tetragonal PdCuGa [I4mm, No. 107] by GGA-PBEsol => second-order elastic constant C44 73.30 GPa
orthorhombic HfWMo2Si8 [Cmmm, No. 65], neutral C at an interstitial site (C_i), simulation box of 24 atoms by BLYP => density of electronic states g(E) within roughly 0.4 eV on either side of the Fermi level 0.283 states/eV per atom
MgAu3Zn4 [C2/m], (010) surface, 5.5 Å film by r²SCAN => workfunction 4.29 eV
trigonal FeCo3Pd2 [P3m1, No. 156], (11-20) facet, t_film = 7.8 Å by GGA-PBEsol => mean distance to the closest neighbouring atom 2.412 Å, geometric slab thickness excluding atomic radii 6.862 Å, shortest interatomic distance 2.299 Å